Calculated properties

1. Ge1 Hf1 O8 Si1 Zr1 (P2, no. 3), 2/2 superlattice: r²SCAN (remark: doubtful: it includes the strain energy of another functional's geometry) formation energy -3.15 eV per atom
2. Ge2 Pb1 Pd4 Sn1 (P21, no. 4), 2/2 superlattice: PET-OMat-S (machine-learned potential) formation energy -0.41 eV per atom
3. In1 P1 S1 Zn1 (R3m, no. 160): GGA-PBEsol formation energy -0.44 eV per atom
4. Cd2 Cs1 Hg2 K3 Sb4 (P2/m, no. 10), 2/2 superlattice: GGA-PBE formation energy -0.38 eV per atom
5. HfSi2C3 (P63mc): DFT-LDA formation energy -0.09 eV per atom
6. Bi1 In1 Se1 Te2, sheet: SCAN (remark: doubtful: it includes the strain energy of another functional's geometry) formation energy -0.27 eV per atom
7. VTiC2 (R-3m): SevenNet-l3i5 (machine-learned potential) formation energy -0.70 eV per atom
8. Ge3 S2 Se2 Sn1 (Pm, no. 6), 2/2 superlattice: PET-OMat-S (machine-learned potential) formation energy -0.26 eV per atom
9. Ga1 N2 Y1 (P3m1, no. 156): PET-MAD-S 1.6 (machine-learned potential) formation energy -1.03 eV per atom
10. Li2Cu2TiS4 (I-42m), 1 + 1 superlattice: GGA-PBE formation energy -0.93 eV per atom
11. Al1 B1 N2 (P3m1, no. 156): GGA-PBEsol formation energy -1.07 eV per atom
12. InTe, sheet: r²SCAN+D3(BJ) formation energy -0.39 eV per atom
13. Co1 Fe2 Mn2 Ni1 (P4mm, no. 99), 2/2 superlattice: PET-OMat-S (machine-learned potential) formation energy 0.06 eV per atom
14. As2 Ge2 P2 Pb1 Sn1 (Cm, no. 8), 2/2 superlattice: PET-OMat-S (machine-learned potential) formation energy 0.08 eV per atom
15. Mo1 S1 Se2 Te1 Ti1 (Pm, no. 6), 2/2 superlattice: rev-vdW-DF2 formation energy -0.81 eV per atom
16. Al1 As1 Sc1 Ta1 (Pm, no. 6): GGA-PBEsol formation energy -0.49 eV per atom